Q: What does r2SCAN-D4//ωB97X-D3(BJ) give for the gas-phase protolysis SiH(N(CH3)2)3 + HCOOH → Si(N(CH3)2)3(OCHO) + H2?
A: The enthalpy of reaction at 298 K is -110.4 kJ mol⁻¹.

Task: estimate the transition-state theory on PBEsol with r2SCAN+rVV10's prefactor result for the isolated Mo adatom on Au(111) at an A step (square microfacet) (remark: the same calculation in r2SCAN+rVV10 missed its lab check on barriers; the adatom is metastable, as it's lower once it enters or rearranges the surface; the prefactor is assumed, and may be tenfold off; only a scale, as the barrier is under 3 kT).
Answer: step-down rate per path via exchange with a step-edge atom at 25 °C 1.1e+12 s⁻¹, step-down rate per path via exchange with a step-edge atom at 100 °C 1.1e+12 s⁻¹, step-down rate per path via exchange with a step-edge atom at 250 °C 1.2e+12 s⁻¹ and step-down rate per path via exchange with a step-edge atom at 400 °C 1.2e+12 s⁻¹

Task: estimate the rev-vdW-DF2 result for CH3OH adsorbed on Mo(110) precovered with 1.1 PhMe per nm² (in-plane cell area 1.75 nm²) (remark: this method missed its lab check on clean surfaces).
Answer: E$_{ad}$ (negative = bound) -0.75 eV

Task: estimate the r2SCAN ΔSCF result for Ca on Hf's site next to interstitial H in monoclinic HfO2 [P21/c] (charge -1, atom: O with 1 H at 0.99 Å, 2 Hf at 2.09 to 2.22 Å and 1 Ca at 2.30 Å, 1.0 Å from the defect) (remark: such values missed their lab check).
Answer: O 1s core-level shift relative to the same site in the perfect crystal 1.38 eV, O 1s core-level shift with respect to the site-averaged pristine bulk value 1.13 eV, initial-state O 1s binding-energy shift with respect to the corresponding site in the pristine crystal 0.67 eV and final-state contribution to the O 1s core-level shift relative to the same site in the perfect crystal 0.71 eV

Q: What does r2SCAN+rVV10 give for adsorbed Zn cluster of size n = 6 on Cu(111) (best structure from the search, no reaction with the substrate) (remark: this method missed its lab check; a larger cell may hold a lower, longer shape)?
A: The energy gain per atom on clustering of isolated adatoms (positive if clustering is favourable) is 0.16 eV, the detachment energy of one atom to an isolated adatom is 0.38 eV, the formation energy per atom relative to the bulk metal is 0.00 eV, the cluster binding energy per atom with respect to atoms in vacuum (> 0 if bound) is 1.68 eV, the energy cost of dividing into two surface-bound clusters with 4 and 2 atoms is 0.71 eV and the energy cost of dividing into two surface-bound clusters with 3 and 3 atoms is 0.43 eV.

Q: What does rev-vdW-DF2 on r2SCAN+rVV10 geometries give for one triplet O2 molecule in amorphous phase of Ta$_{2}$O$_{5}$ (at one cell's bottleneck, in a ring of 6 Ta and 6 O atoms, centred 1.72 Å from the nearest atom of the undisturbed glass, closest contact O to O 2.51 Å) (remark: not checked against measurements; a learned potential made the glass; the search can miss sites where the gas takes an electron or reacts)?
A: The E$_{a}$ for permeation (highest transition state on the easiest route through the glass vs. the free gas) is 0.91 eV and the diffusion barrier (highest point on the lowest-barrier path through the glass, relative to the lowest-energy site) is 0.93 eV.

Task: estimate the r2SCAN result for interstitial O near the interface of SiO2 on Si(001) under 1.5% biaxial tension (8.3 Å into the Si from interface 1, bonded to 2 Si at charge 0, Fermi level at the VBM of Si, against O2 molecules) (remark: one site in one model; not checked against measurements).
Answer: ΔH$_{f}$ (q = 0) -3.06 eV

Q: What does PBEsol give for the band of the antisymmetric N-C stretch of CH3 bonded to N (mixed with the rock of CH3 bonded to N; 3 modes per cell) at the reacting site after the step O-H* + Mo(NMe2)4 → O-Mo(NMe2)3* + HNMe2 on α-cristobalite SiO2(101) with 4.9 single silanols per nm² (1.6 nm² cell) (remark: not checked against measurements; the product may have lower forms)?
A: The per-cell infrared absorption intensity for light polarized normal to the surface is 65 km/mol.

Q: What does r2SCAN+rVV10 give for the etch step *TaBr + *Br → TaBr2(g) (the Ta is an adatom, and takes Br from the terrace) on Br-covered Ta(110) (3.3 Br atoms per nm² on the terrace) (surface area of 1.23 nm² per cell) (remark: not checked against measurements; the open-shell product is less sure)?
A: The net reaction energy after product desorption is 5.90 eV, the ΔE$_{des}$ of the gaseous product is 5.50 eV and the desorption energy of the gaseous product from its lowest adsorbed form found is 5.78 eV.

Q: What does PBEsol give for the band of the bend of NH bonded to two Si (2 modes per cell) at the reacting site before the step N-H* + B2H6 → N-B2H5* + H2 on β-Si$_{3}$N$_{4}$(0001) surface terminated with 6.0 NH$_{2}$ and 6.0 NH per nm² (in-plane cell area of 1.5 nm²) (remark: not checked against measurements)?
A: The per-cell infrared absorption intensity for light polarized normal to the surface is 17 km/mol.

Q: What does LAK on r2SCAN geometries give for an O atom (bonded to 1 Ga and 2 Zn; 2.82 Å from the defect) at interstitial H (charge -1; as H on metal; nearest metals Zn at 1.6 Å, Zn at 2.2 Å, Zn at 2.4 Å, Zn at 2.8 Å and Ga at 2.8 Å) in a-GaZnO (Ga:Zn = 1:1) (remark: such values missed their lab check; a learned potential made the glass; usually not the lowest form at this charge; includes a lasting rearrangement of the glass)?
A: The oxygen-17 quadrupolar coupling C_Q is 4.27 MHz.

Q: What does ωB97X-D3(BJ) give for the gas-phase protolysis Hf(N(CH3)2)3Cp + HCOOH → Hf(N(CH3)2)3(HCOO) + CpH?
A: The activation entropy at 298 K and 1 bar relative to the separated reactants on the singlet surface is -182.6 J/(mol K) and the zero-point energy correction to the activation enthalpy from separated reactants (singlet pathway) is -12.3 kJ mol⁻¹.